Computed values

HSE06 run on Na2Ta2SeS3(11-20) slab in No. 156, 8.5 Å film (remark: doubtful: it includes the strain energy of another functional's geometry) finished: surface formation energy = 1.12 J/m^2
r2SCAN+rVV10 run on TiVSi4 in C2/m, (001) surface, 7.1 Å film finished: surface formation energy = 1.65 J/m^2
HSE06 run on CsRbAuCl(11-20) slab in No. 160, 12.0 Å film finished: surface formation energy = 0.17 J/m^2
HSE06 run on HfZr2(10-10) slab in No. 191, 17.1 Å film (remark: doubtful: it includes the strain energy of another functional's geometry) finished: surface formation energy = 2.18 J/m^2
r2SCAN+D3(BJ)-ATM run on Y3PtIn3Sn2 in P-62m, (10-10) surface, 13.0 Å film finished: surface formation energy = 0.82 J/m^2
r²SCAN run on Ti3VC2P2(11-20) slab in No. 156, 7.8 Å film finished: surface formation energy = 2.42 J/m^2
GGA-PBEsol run on HgSbAs in R3m, (11-20) surface, 3.9 Å film finished: surface formation energy = 0.36 J/m^2
HISS run on Nb3Ru4Al(110) slab in No. 123, 10.8 Å film (remark: doubtful: it includes the strain energy of another functional's geometry) finished: surface formation energy = 2.48 J/m^2